Computed values

| compound | symmetry | case | functional | remark | work function [eV] | lab value |
|---|---|---|---|---|---|---|
| InAg<sub>3</sub> | - | (10-10) slab, thickness: approx. 8 Å | LDA | - | 4.57 | - |
| (111)-oriented In<sub>2</sub>Au surface | Fm-3m | 15.1 Å thick | PBEsol | - | 4.11 | - |
| (10-10)-oriented Al<sub>2</sub>Zn surface | P-3m1 | 12.1 Å thick | r2SCAN+D4 | - | 4.29 | - |
| nickel monosilicide | - | (100) slab, around 8 angstroms thick, outermost silicon swapped out for aluminum | PBEsol | - | 4.19 | - |
| NbFeCoSi | F-43m | (110) surface, 6.2 Å film | LDA | - | 4.31 | - |
| (11-20)-oriented NbTiN<sub>2</sub> surface | P-6m2 | 4.4 Å thick | PBEsol | - | 3.85 | - |
| (0001)-oriented dhcp aluminium surface | - | 4.7 Å thick | r²SCAN | - | 4.22 | Al (phase not stated): work function = 4.2 eV (average over surfaces) |
| (100)-oriented NiRuGe<sub>2</sub> surface | Pmn2<sub>1</sub> | 7.9 Å thick | LDA | - | 4.86 | - |
| (11-20)-oriented Ge<sub>6</sub>SiC surface | P3m1 | 7.6 Å thick | LDA | doubtful | 4.33 | - |
| (010)-oriented ordered Zr<sub>1.5</sub>Ti<sub>0.5</sub>N surface | Amm2 | 7.7 Å thick | PBE | - | 3.35 | - |
| half-Heusler HfNiSn | F-43m | (110) surface, 6.5 Å film | r²SCAN | - | 4.37 | - |
| (100)-oriented titanium monosilicide surface | Cmmm | 5.5 Å thick | vdW-DF-cx | - | 3.71 | - |
| MoTiTe<sub>4</sub> | - | point defect Bi<sub>Ti</sub> in a sheet, doped with 16.7% bismuth | PBEsol | - | 4.91 | - |
| WMo3 | R-3m | (0001) surface, 4.5 Å film | PBE | - | 3.91 | - |
| (0001)-oriented α-zirconium surface | P6<sub>3</sub>/mmc | 12.9 Å thick | PBEsol | - | 3.70 | Zr (P63/mmc): work function = 4.12 eV (thermionic emission) |
| CeAl3 | - | (111) film, about 10 Å thick | PBEsol | - | 3.47 | - |